Computed values

crystal  space group  case  method  remark  result
CoWP  Pnma  (010) surface, 3.8 Å film  LDA  doubtful: it includes the strain energy of another functional's geometry  surface energy γ 2.8 J/m^2
BaSrZrTiO6  No. 47  -  MACE-MPA-0+D3(BJ) (machine-learned potential)  -  G_Hill 88.74 GPa; Young's modulus (Voigt–Reuss–Hill average) 225.6 GPa; largest normal-mode wavenumber at the simulation cell's Brillouin-zone center 766.0 1/cm
ScHfZr2N  No. 36  -  PBEsol  -  avg. distance from Hf to its 2 NNs 2.156 Å
YCoGa5  No. 123  -  revTPSS  -  density of states N(E) averaged over approximately E_F ± 0.4 eV 0.344 states/eV per atom
PtS2  P-3m1  sheet, 3 layers  PBE+D3(BJ)  -  IP 5.4 eV
NaAg3Li4Se4  No. 215  -  PET-OMat-S (machine-learned potential)  -  V/N 21 Å³/atom
Ga3Al2P2As3(100) surface  No. 44  thickness t = 6.0 Å  PBE  -  average nearest-neighbour interatomic distance 2.403 Å; height difference between the highest and lowest nuclei in the film 4.512 Å; minimum atomic pair distance r_min 2.341 Å
PtNiAl2(100) surface  No. 31  thickness t = 4.1 Å  PBE  -  density of states N(E) averaged over approximately E_F ± 0.2 eV 0.526 states/eV per atom